Calculated properties

Q: What does DFT-PBE give for IrPtSi2 in Pmn21 (+1% uniaxial strain along [100], other dimensions held)?
A: The density of electronic states g(E) within roughly 0.2 eV on either side of the Fermi level is 0.134 states/eV per atom, the E(ε) − E(0) is 1.348 meV/atom and the uniaxial stress σ (positive in tension) is 2.862 GPa.

Q: What does DFT-PBEsol give for ZrNb₃Si₂Ge₂ in #25?
A: The density of electronic states g(E) within roughly 0.2 eV on either side of the Fermi level is 0.498 states/eV per atom.

Q: What does DFT-PBE give for FeCuB₈ in #12?
A: The density of electronic states g(E) within roughly 0.2 eV on either side of the Fermi level is 0.210 states/eV per atom.

Q: What does PBE+D3(BJ) give for LuLaTe6 in Amm2 (-1.2% uniaxial strain along [100])?
A: The density of electronic states g(E) within roughly 0.2 eV on either side of the Fermi level is 0.243 states/eV per atom, the E(ε) − E(0) is 0.477 meV/atom and the uniaxial stress σ (positive in tension) is -0.569 GPa.

Q: What does DFT-r2SCAN give for HfTiCSi in R3m (+4.5% biaxial strain in the (0001) plane, other dimensions held)?
A: The density of electronic states g(E) within roughly 0.2 eV on either side of the Fermi level is 0.480 states/eV per atom, the average Fermi velocity is 4.530 10⁵ m/s and the mean in-plane stress (negative in compression) is 13.52 GPa.

Task: estimate the DFT-r2SCAN result for brucite-type H₂CoO₂ (remark: doubtful: the average over energy may be far from the value at the Fermi level itself, and can even change the other way).
Answer: density of electronic states g(E) within roughly 0.2 eV on either side of the Fermi level 0.993 states/eV per atom

Q: What does DFT-PBEsol give for TaWMo₃P₅ in #156 (under biaxial strain of -0.8% in the (101̄0) plane)?
A: The density of electronic states g(E) within roughly 0.2 eV on either side of the Fermi level is 0.396 states/eV per atom, the E(ε) − E(0) is 2.951 meV/atom and the mean in-plane stress (negative in compression) is -3.905 GPa.

Q: What does DFT (LDA) give for TiTaWSi6 in P2?
A: The density of electronic states g(E) within roughly 0.2 eV on either side of the Fermi level is 0.343 states/eV per atom.

Task: estimate the WC result for TaNbMo₂ in #10.
Answer: density of electronic states g(E) within roughly 0.2 eV on either side of the Fermi level 0.648 states/eV per atom and average Fermi velocity 6.305 10⁵ m/s

Q: What does vdW-DF give for La2CoHfO6 in P4/mmm?
A: The density of electronic states g(E) within roughly 0.2 eV on either side of the Fermi level is 0.136 states/eV per atom and the spin polarization near the Fermi level is 22.00 %.

Task: estimate the optB88-vdW result for VTaGe2 in R-3m.
Answer: density of electronic states g(E) within roughly 0.2 eV on either side of the Fermi level 1.068 states/eV per atom, average Fermi velocity 2.334 10⁵ m/s, spin polarization near the Fermi level 31.93 % and maximum local spin moment 0.845 μB

Task: estimate the PW91 result for fcc indium.
Answer: density of electronic states g(E) within roughly 0.2 eV on either side of the Fermi level 0.469 states/eV per atom, average Fermi velocity 13.97 10⁵ m/s, elastic constant C11 35.67 GPa, elastic constant C12 35.44 GPa and elastic constant C44 7.43 GPa

Task: estimate the AM05 result for MoGa₄ in #71 (P = 2 GPa) (remark: doubtful).
Answer: density of electronic states g(E) within roughly 0.2 eV on either side of the Fermi level 0.237 states/eV per atom

Task: estimate the DFT (LDA) result for simple cubic bismuth.
Answer: density of electronic states g(E) within roughly 0.2 eV on either side of the Fermi level 0.531 states/eV per atom

Q: What does DFT-PBE give for HfTiC2 in P-6m2?
A: The density of electronic states g(E) within roughly 0.2 eV on either side of the Fermi level is 0.144 states/eV per atom.

Task: estimate the DFT-PBE result for Cu₂ZnHfO₄ in #164.
Answer: density of electronic states g(E) within roughly 0.2 eV on either side of the Fermi level 0.565 states/eV per atom, spin polarization near the Fermi level -17.26 % and maximum local spin moment 0.078 μB

Task: estimate the DFT-r2SCAN result for Pb2SiC in P-6m2.
Answer: density of electronic states g(E) within roughly 0.2 eV on either side of the Fermi level 0.525 states/eV per atom and average Fermi velocity 3.514 10⁵ m/s

Task: estimate the DFT-PBEsol result for YAu2 in I4/mmm.
Answer: density of electronic states g(E) within roughly 0.2 eV on either side of the Fermi level 0.358 states/eV per atom and average Fermi velocity 6.455 10⁵ m/s

Task: estimate the LDA (VWN) result for Eu₂CdZn in #123 (P = 2 GPa) (remark: doubtful).
Answer: density of electronic states g(E) within roughly 0.2 eV on either side of the Fermi level 1.275 states/eV per atom, average Fermi velocity 2.317 10⁵ m/s and spin polarization near the Fermi level 62.52 %

Task: estimate the DFT-PBEsol result for BaPbZrNbO₆ in #216.
Answer: density of electronic states g(E) within roughly 0.2 eV on either side of the Fermi level 0.315 states/eV per atom

Q: What does DFT-PBEsol give for Mo₂SbS₂ in #11 (under biaxial strain of -2% in the (001) plane)?
A: The density of electronic states g(E) within roughly 0.2 eV on either side of the Fermi level is 0.330 states/eV per atom, the E(ε) − E(0) is 9.503 meV/atom and the mean in-plane stress (negative in compression) is -4.044 GPa.

Task: estimate the DFT-PBEsol result for Hf₂MoCN₂ in #156 (lattice parameters set to Ti₂MoCN₂ values).
Answer: density of electronic states g(E) within roughly 0.2 eV on either side of the Fermi level 0.303 states/eV per atom

Task: estimate the DFT-PBEsol result for Re₂AlB₂ in #65.
Answer: density of electronic states g(E) within roughly 0.2 eV on either side of the Fermi level 0.307 states/eV per atom, GH 134.0 GPa, VRH Young's modulus 349.7 GPa, VRH Poisson's ratio 0.305, aggregate compressional wave velocity VP 5.992 km s⁻¹ and aggregate shear-wave velocity VS 3.175 km s⁻¹

Task: estimate the DFT (LDA) result for TaW₇ in #10 (-1.5% strain applied along the [001] axis).
Answer: density of electronic states g(E) within roughly 0.2 eV on either side of the Fermi level 0.409 states/eV per atom